Computed values

Formula	Case	Theory	Remark	Ligand-uptake reaction energy [eV]
α-AlF₃(011̄2) with a single AlF₃ ad-unit	reaction Al* + en(g) → Al(en)* (en = ethylenediamine) at the added Al atom (originally bonded to 5 F), 1.92 nm² cell	ωB97M-V//r2SCAN+rVV10	not checked against measurements	-2.96
sixfold-coordinated site on ScF₃(100)	reaction Sc* + F* + HCOOH(g) → Sc(HCOO)* + HF(g) at a top Sc atom (originally bonded to 6 F), 1.62 nm² cell	rev-vdW-DF2//r2SCAN+rVV10	not checked against measurements	-0.62
fluorinated (1̄11) surface of monoclinic HfO₂ with 18.3 F atoms per nm²	reaction Hf(C2H5)2* + F* + C2H6(g) → Hf(C2H5)3* + HF(g) at a top Hf atom (originally bonded to 6 F; already out on the surface, 6.3 Å from its lattice site), in a rebuilt form of the surface, 1.31 nm² cell	RPBE//r2SCAN+rVV10	not checked against measurements; the surface has many rebuilt forms, and lower ones may exist; the surface is metastable, as it has a lower form	2.79
β-PbF₂ (111) surface	reaction Pb(NMe2)* + F* + Ga(NMe2)3(g) → Pb(NMe2)2* + GaF(NMe2)2(g) at a top Pb atom (originally bonded to 7 F), 1.35 nm² cell	ωB97M-V//r2SCAN+rVV10	not checked against measurements; may include a rearrangement of the surface	0.59
fluorinated α-Al2O3(0001), with 10.2 F per nm²	reaction Al(CF3COO)* + F* + CF3COOH(g) → Al(CF3COO)2* + HF(g) at a top Al atom (originally bonded to 3 F and 3 O), in a rebuilt form of the surface, 1.37 nm² cell	RPBE//r2SCAN+rVV10	not checked against measurements; the surface has many rebuilt forms, and lower ones may exist	0.32
GeO₂ (rutile, P4₂/mnm, clean (110) surface)	reaction Ge(acac)2* + Hacac(g) → Ge(acac)3* + H* (on O) at a top Ge atom (originally bonded to 5 O), 1.43 nm² cell	HSE06-D3(BJ)//r2SCAN+rVV10	not checked against measurements; a state may be metastable; crowded by its periodic images; sensitive to the slab's thickness	-1.44
GaF₃(011̄2), fivefold site	reaction Ga* + F* + SiH4(g) → GaH* + SiH3F(g) at a top Ga atom (originally bonded to 5 F), 2.01 nm² cell	HSE06-D3(BJ)//r2SCAN+rVV10	not checked against measurements; a state may be metastable	0.12
HfF₄(100) carrying one additional HfF₄ formula unit	reaction Hf* + F* + Si(CH3)3(OCH3)(g) → Hf(OCH3)* + SiF(CH3)3(g) at the added Hf atom (originally bonded to 6 F), 1.52 nm² cell	rev-vdW-DF2//r2SCAN+rVV10	not checked against measurements	-0.33
(001) surface of SnF₄	reaction Sn* + F* + Hdmae(g) → Sn(dmae)* + HF(g) (dmae = 2-dimethylaminoethoxide) at a top Sn atom (originally bonded to 6 F), 1.65 nm² cell	HSE06-D3(BJ)//r2SCAN+rVV10	not checked against measurements	-1.17
FeF3(01-12) at its fivefold site	reaction Fe(hfac)* + F* + Hhfac(g) → Fe(hfac)2* + HF(g) at a top Fe atom (originally bonded to 5 F), 1.33 nm² cell	rev-vdW-DF2//r2SCAN+rVV10	not checked against measurements; a state may be metastable; crowded by its periodic images	1.24
β-ZrF4(100) with one added ZrF4 unit	reaction Zr(NMe2)2* + F* + HNMe2(g) → Zr(NMe2)3* + HF(g) at the added Zr atom (originally bonded to 6 F), 1.54 nm² cell	RPBE//r2SCAN+rVV10	not checked against measurements; a state may be metastable	1.10
α-PdCl2(110)	reaction Pd* + N2H4(g) → Pd(N2H4)* at a top Pd atom (originally bonded to 4 Cl), 1.55 nm² cell	RPBE//r2SCAN+rVV10	not checked against measurements	-0.48
YF₃(010) carrying one additional YF₃ formula unit	reaction YCl2* + F* + SiCl4(g) → YCl3* + SiFCl3(g) at the added Y atom (originally bonded to 6 F), 1.66 nm² cell	ωB97M-V//r2SCAN+rVV10	not checked against measurements; a state may be metastable	-0.31
bare β-Ga2O3(010)	reaction GaCl3(PEt3)* + PEt3(g) → GaCl3(PEt3)2* at a top Ga atom (originally bonded to 3 O), 1.37 nm² cell	r2SCAN+rVV10	not checked against measurements; a state may be metastable; crowded by its periodic images; the surface is metastable, as it has a lower form	-0.47
chlorinated monoclinic HfO2(-111), with 9.2 Cl per nm²	reaction Hf(CH3COO)3* + Cl* + CH3COOH(g) → Hf(CH3COO)4* + HCl(g) at a top Hf atom (originally bonded to 4 O and 3 Cl), 1.31 nm² cell	RPBE//r2SCAN+rVV10	not checked against measurements; includes the strain of a crowded layer; may include a rearrangement of the surface	0.49
clean (111) surface of bixbyite Y₂O₃	reaction Y* + CF3COOH(g) → Y(CF3COO)* + H* (on O) at a top Y atom (originally bonded to 5 O), 1.94 nm² cell	r2SCAN+rVV10	not checked against measurements; a state may be metastable	-3.09